We ran RPBE on r2SCAN geometries on the recoil ejection of TiCl from the surface of initially bare TiN(100), then modified (N replaced by 3 Cl: 2.8 per nm²) (kick along the outward normal to the group TiCl as a whole with ligands that it shared with its neighbours, which has 1 Ti-N, 3 Ti-Cl and 1 Cl-Ti bonds to the surface and whose Ti lies 0.48 Å below the highest atom, 0.71 nm² cell at 0 K) (remark: not checked against measurements) and found that its frozen-atom removal energy (to take neutral TiCl far away with every atom frozen) is 6.92 eV. When the recoil ejection of Br from the surface of reconstructed OH-terminated amorphous InGaZnO₄ surface after OH-to-Br exchange at 0.9 nm⁻² (Br recoil perpendicular to and away from the surface, outermost site, 1 Br–In surface bond, cell area 1.16 nm², 0 K) is calculated with HSE06 on r2SCAN geometries (remark: not checked against measurements; a learned potential made the glass), the frozen-atom removal energy (to take neutral Br far away with every atom frozen) is 3.80 eV. When the recoil ejection of HfBr2 from the surface of (001) face of monoclinic HfO₂, reconstructed while bare and then modified by replacing O with 2 Br at 2.8 per nm² (outward normal recoil on the HfBr₂ moiety as a whole, bridging ligands shared with neighbours included, surface coordination 3 Hf-O/2 Br-Hf, Hf 2.47 Å down from the highest atom, 1.06 nm² surface cell, 0 K) is calculated with HSE06 on r2SCAN geometries (remark: not checked against measurements; may be of another electronic state than r2SCAN's), the frozen-atom removal energy (to take neutral HfBr2 far away with every atom frozen) is 14.61 eV. When the recoil ejection of SiH2F from the surface of H-covered Si(111) (one H on each first-layer Si) after incorporating 3.5 HF units per nm² of surface (COM kick to SiH₂F along the outward normal, 1 Si-Si bond to slab, group's Si at depth 0.64 Å from topmost atom, A_cell = 1.15 nm², T = 0 K) is calculated with RPBE on r2SCAN geometries (remark: the same calculation in r2SCAN missed its lab check on differences between elements' cohesive energies), the frozen-atom removal energy (to take neutral SiH2F far away with every atom frozen) is 2.69 eV.